Simulation summary

[DFT (r2SCAN)] Ti-doped t-HfO₂ (P42/nmc, 6.25% Ti on cation sites), ε_xx = ε_yy = -1% referred to the polar phase's (111) plane, this phase's own lowest-energy orientation, one SQS realization, Hf₃₀Ti₂O₆₄ (remark: the same calculation in r2SCAN+rVV10 missed its lab check; the tetragonal cell is distorted, and is tetragonal only on average): energy relative to the polar Pca21 film = 45.4 meV per formula unit
[DD-r²SCAN] rutile SnO2 in P42/mnm, vacancy of Sn, in its lowest form at each charge (remark: the same atoms are lower as another defect; a doubtful state; the spin is unsure; not checked against measurements): lowest principal value of the elastic dipole (positive if it expands the crystal) (charge 0) = -6.5 eV, middle principal value of the elastic dipole (positive if it expands the crystal) (charge 0) = 5.4 eV, highest principal value of the elastic dipole (positive if it expands the crystal) (charge 0) = 19.9 eV
[r²SCAN ΔSCF on r²SCAN+rVV10 geometries] clean monoclinic ZrO₂(1̄11) slab, surface Zr atom (bonded to 6 O, and to Cl of the adsorbate; 1.3 Å below the adsorbate-free surface's top heavy atom) beside reacted HCl (split into Cl (on Zr) and H (on O)), surface coverage 0.75 nm⁻² (remark: its lab check passed, but had no case like this; its calibration, in a metal, may not carry over; other products may be lower; less sure for a transition metal in a compound): core-level Zr 3d5/2 binding energy (from the vacuum level of the adsorbate-free surface, calibrated to one measured line) = 186.80 eV
[RPBE//r²SCAN+rVV10] bare W(110) surface, reaction C2H3O2* → CH3* + CO2 at a full inhibitor layer of acetic acid (bound by AcOH → C2H3O2* + ½ H2; 7.4 per nm²), A = 1.48 nm² per cell (remark: r2SCAN+rVV10 missed its lab check on layers' densities and losses; a higher saddle may lie on the way): activation barrier = 3.61 eV